Computed values

At the PBEsol level, the fluorite-type ScH₂ (110) surface [Fm3̄m] (d_slab = 5.0 Å) shows a density of states within about 0.2 eV of the Fermi energy of 0.424 states/eV per atom.